compound & symmetry & functional & result \\
\hline
Na2Mg2P3O9N & P213 & HSE06 & calculated energy gap 7.1 eV \\
As₂O₇Zn₂ & C2/m & HSE06 & calculated smallest valence-to-conduction band separation at the same k-point 4.64 eV; calculated SOC-corrected band gap 4.17 eV \\
Ga₃O₂Sc₉ & P3̄m1 & r2SCAN & number of interstitial electrons per formula unit 0.59 \\
CrLiMnO₂₄P₆Ti₃ & R3 & r²SCAN+U & μ_Mn 4.33 μ_B; μ_Cr -2.38 μ_B \\
BrMnSbSe₂ & Pnma & r²SCAN+rVV10 & B/G ratio 1.71; speed of sound (longitudinal) 3.50 km/s; sound velocity vT (shear mode) 2.00 km/s; average sound velocity 2.23 km/s; θD 226 K; lower limit of lattice thermal conductivity 0.49 W/m·K \\
Ba3Al2N4 & C2/c & r2SCAN & main component Vzz of the EFG tensor at Al 1.15 ×10²¹ V/m²; Al-site field-gradient asymmetry parameter 0.91; Al quadrupolar coupling magnitude 4.06 MHz; max. NQR freq. (Al) 1.09 MHz \\
P₃Pd₂Sr₃ & Cmcm & r2SCAN & real part of the relative permittivity at 633 nm 7.4; ε2 at 633 nm 8.5 \\
Ca₂Ga₆Ir & C2/m & r2SCAN & real part of the relative permittivity at 633 nm -2.9; ε2 at 633 nm 29 \\